We ran WC on FeLa2Te (R-3m, no. 166) (lattice fixed to that of La2GaTe) and found that its magnetic moment is 0.34 μB per atom. When YAlGeO5 (Pbam) (+4.5% biaxial strain in the (010) plane) is calculated with r²SCAN, the me* is 0.45 mₑ.